When Ni2MnS3 (P63/mmc) is calculated with r²SCAN, the theoretical energy band gap is 0.79 eV.

When AgMg2AlSe4 (I-42m) is calculated with HSE06 with spin-orbit coupling where it matters, averaged at 300 K, over all directions, the HSE06 mean hole effective mass m_h* is 2.05 mₑ.

When Hf2Mn3Co (No. 212) is calculated with r²SCAN, the direction-averaged CLTE at room temperature (full QHA with r2SCAN) is 9.8 ppm/°C, the fraction of the positive contribution to thermal expansion canceled by modes with negative Grüneisen parameters at room temperature (r2SCAN) is 0.00 % and the estimated high-temperature product of volumetric thermal expansion coefficient and isothermal bulk modulus (r2SCAN) is 3.36 MPa/K.

When LiCu2TaS4 (P-42m) is calculated with r²SCAN, the shear modulus is 15 GPa and the elastic modulus is 39 GPa.

When Hf3ZrO8 (No. 121) is calculated with r²SCAN, the shear modulus is 63 GPa and the elastic modulus is 171 GPa.

We ran r²SCAN, of the electrons alone, at long wavelengths on Hg3MoO4 (C2/c) and found that its birefringence δ is 1.370 and its refraction index is 2.789.

We ran r²SCAN on Ni2Be2P (No. 156) and found that its shear modulus is 93 GPa.

When LuTa2N2 (No. 164) is calculated with r²SCAN, the ρ_calc is 14.33 g/cm³, the energy relative to competing phases is 139 meV/atom, the cohesive energy (E_coh) is 7.27 eV/atom and the D(E_F) is 0.53 per eV per atom.

We ran r²SCAN+rVV10 on ZnIn3SnN5 (No. 4) and found that its atomic volume is 14.6 Å3/atom.

We ran r²SCAN on Sr8Ni7H24 (P-3m1) and found that its ρ_calc is 4.80 g/cm³, its energy relative to competing phases is 35 meV/atom, its cohesive energy (E_coh) is 3.10 eV/atom and its D(E_F) is 0.20 per eV per atom.

We ran r²SCAN on the (111) facet of TaWSi4 (No. 129) and found that its surface energy is 2.49 J/m².

We ran r²SCAN+rVV10 on Rb4Mn3ZrO2F10 (No. 123) and found that its atomic volume is 14.9 Å3/atom.